rev-vdW-DF2 predicts that Bi1 Cu1 P2 Se6 (No. 148) has a hole effective mass (harmonic mean over directions) of 0.896 m0.